Computed values

Cl-modified Al(110) (1.1 Cl nm⁻² added to the bare surface), recoil ejection of Cl from the surface, kick along the outward normal to the Cl atom, which has 1 Cl-Al bond to the surface and is outermost, 0.90 nm² cell at 0 K, one trajectory after a recoil of 4.867 eV
functional: r2SCAN molecular dynamics
remark: the fragment may still share charge with the slab where its flight was stopped
maximum restoring force on the Cl atom: 2.09 eV/Å
height gained by the chlorine atom at the force maximum: 0.51 Å
polar angle of the outgoing velocity as the Cl comes free: 0 deg
parallel kinetic energy E∥ of Cl on clearing the surface: 0.00 eV
total kinetic energy of the slab atoms at the moment the Cl comes clear: 0.07 eV
max. displacement in the slab as the Cl gets clear: 0.95 Å